Within r2SCAN meta-GGA, V2TaC (C2/m) is found to have a magnetization M of 0.0 μ_B/atom.
BiNaTe2 (R-3m) was studied in r2SCAN+rVV10, where its K0 equals 32 GPa.
Within HSE06 hybrid DFT, Cs2Cu2TiSe4 (P42/mcm) is found to have a calculated energy band gap of 2.2 eV.
Within r2SCAN meta-GGA, GaCd2CuS4 (Cm) is found to have a K0 of 43 GPa.
ZnGeAsP (I212121) was studied in r2SCAN meta-GGA, where its LTC in the direction of easiest heat flow at 300 K from the phonon Boltzmann equation at the r2SCAN level equals 23.24 W/m-K.
tribarium diarsenate (R-3m) was studied in HSE06 hybrid DFT, where its BTE-calculated a-axis lattice thermal conductivity κL at T = 300 K at the HSE06 level equals 0.92 W/m-K, its BTE-calculated LTC along the b axis at 300 K using HSE06 equals 0.92 W/m-K, its κL,c (300 K, BTE, HSE06) equals 1.16 W/m-K, its κ-weighted median phonon MFP (HSE06, BTE, 300 K) equals 2.3 nm, its directionally averaged lattice thermal conductivity κL of the isotopically pure crystal at 300 K from the HSE06 phonon BTE equals 1.00 W/m-K and its fraction of the scattering of heat-carrying phonons arising from four-phonon (4ph) processes in an HSE06 Boltzmann transport calculation at 300 K equals 32.1 %.
HfBaN2 (P4/nmm) was studied in PBEsol, with HSE06's band energies, where its acoustic-mode share of the resistance to electron transport, to the nearest 5 percent equals 5 %, its momentum relaxation time τm of electrons equals 14 fs, its electron mobility along the highest-mobility axis (full matrix elements) equals 130 cm2/V·s, its thermopower magnitude at an electron density of 10¹⁸ cm⁻³ from the same model equals 420 uV/K, its conduction-band density-of-states mass from the HSE06 band structure equals 0.93 m₀ and its ρ_acoustic/ρ_total for holes, to the nearest 5% equals 5 %.
CdPt7Sb2 (I4/mmm) was studied in r2SCAN meta-GGA, where its magnetization M equals 0.0 μ_B/atom.
Within HSE06, on the structure from r2SCAN, chalcopyrite copper aluminium ditelluride is found to have an ε∞ (HSE06) of 7.81.
Sb2TeBr (R-3m) was studied in r2SCAN+rVV10, where its ρ_calc equals 5.54 g/cm^3, its E_compound − E_competing phases equals 29 meV/atom and its cohesive energy equals 2.66 eV/atom.
Within anisotropic Eliashberg theory in PBEsol, Sr2CaSn2N2 (P21/m) is found to have a superconducting critical temperature Tc (anisotropic Migdal–Eliashberg) of 0.0 K.
Within AMSET without the carriers' screening of phonons (r2SCAN's bands fitted to HSE06's, with spin-orbit coupling), Ga2GeTe (I-42d) (temperature: 600, bands: hse06, carriers: electrons, doping: 19) is found to have a polar optical phonon scattering rate of electrons in the pure crystal at 600 K of 16.8 per ps and an n-type Seebeck coefficient S (10¹⁹ cm⁻³, 600 K, AMSET) of -267 uV/K.
A (42-1) slab of Sc5As2 (C2/c) was studied in r2SCAN meta-GGA, where its specific surface energy equals 1.2 J/m².
Within r2SCAN+rVV10, PaRb2F7 (C2/c) is found to have a calculated energy band gap of 4.7 eV.
D03 NbTi3 was studied in DFT (PBEsol), where its shear modulus G equals 9 GPa and its E-modulus equals 27 GPa.
BaGeTeO6 (P-6c2) was studied in a photodiode's simulation (drift-diffusion, with HSE06's gap and AMSET on r2SCAN's bands), where its bandwidth × quantum efficiency equals 0.00 GHz and its photodiode quantum efficiency (QE) at 355 nm equals 0.00 %.
Within r2SCAN+rVV10, the (100) surface of Sc3NiSn2 (Pnma) is found to have a specific surface energy of 1.5 J/m².
olivine Mn2GeS4 was studied in r2SCAN meta-GGA, where its K0 equals 60 GPa.
PtPbTe (P213) (element: Te) was studied in PBEsol, harmonic, where its lowest non-acoustic phonon frequency at Γ using the PBEsol functional (negative values denote imaginary modes) equals 54 cm⁻¹, its PBEsol wavenumber of the highest mode at q = 0 with no LO-TO correction equals 167 cm⁻¹, its lowest phonon frequency at cell-doubling q-points (PBEsol, negative if imaginary) equals 39 cm⁻¹, its largest imaginary phonon frequency from PBEsol (shown as negative, 0 if none) equals 0 cm⁻¹, its maximum phonon frequency (PBEsol) equals 167 cm⁻¹ and its average phonon frequency (PBEsol) equals 109 cm⁻¹.
Within Boltzmann equation in PBEsol, AuCdCuSiTe4 (I-4) (temperature: 300) is found to have an average phonon linewidth-to-frequency ratio at 300 K from the Boltzmann transport equation with PBEsol of 4.12 % and a relative contribution of phonon coherences to the lattice thermal conductivity at 300 K (BTE, PBEsol) of 8.16 %.
Sc2TeO6 (P321) was studied in r2SCAN, of the electrons alone, at long wavelengths, where its linear birefringence equals 0.056 and its optical index n equals 2.015.
Within r2SCAN meta-GGA, a (101) slab of CuCo2Ge2 (Pnma) is found to have an electron work function of 4.7 eV.
TiGdSbO6 (P312) was studied in r2SCAN+U, where its lowest optical phonon frequency at Γ equals 112 cm⁻¹.
GeSiTe3 (P-31m) was studied in r2SCAN+rVV10, where its volume per atom equals 29 Å³ per atom.
The (201) surface of Sc2AgSi2 (P4/mbm) was studied in r2SCAN+rVV10, where its electron work function equals 4.2 eV.
Y4Ge2N (I4/mmm) was studied in r2SCAN meta-GGA, where its K0 equals 89 GPa.
CuPt-ordered Ga0.5Al0.5As was studied in Boltzmann equation in r2SCAN, where its r2SCAN BTE coherent share of κ_lat at 300 K equals 0.15 %, its κph anisotropy ratio (max/min, 300 K, r2SCAN-BTE) equals 1.18, its lowest principal lattice thermal conductivity at 300 K from the phonon Boltzmann equation with r2SCAN force constants equals 39.22 W/m-K, its average phonon broadening relative to mode frequency at 300 K from the BTE with the r2SCAN functional equals 0.31 % and its average κL (r2SCAN, 300 K) equals 43.91 W/m-K. In experiments on Ga0.5Al0.5As (alloy, F-43m), the thermal conductivity is 11 W/(m K) (alloy).
Within r2SCAN meta-GGA, InNiTm4 (F-43m) (remark: 4f moments left out) is found to have a magnetization M of 0.0 μ_B/atom.
Al3Ni4Ta (R-3m) was studied in r2SCAN meta-GGA, where its ρ_calc equals 8.28 g/cm^3, its E_compound − E_competing phases equals 47 meV/atom, its cohesive energy equals 5.19 eV/atom and its electronic density of states at the Fermi level N(EF) equals 0.52 per eV per atom.
Ti3Zn2O8 (P63mc) was studied in r2SCAN+U with the gap of HSE06, where its minimum wavelength for anomalous GVD in a waveguide equals 653 nm.
zinc-blende magnesium selenide was studied in r2SCAN+rVV10, where its volume per atom equals 26 Å³ per atom.
Within r2SCAN+rVV10, InYSe3 (Pnma) is found to have a wavenumber of the softest optical phonon of 46 cm⁻¹ and a highest zone-centre vibrational frequency including the LO shift of 222 cm⁻¹.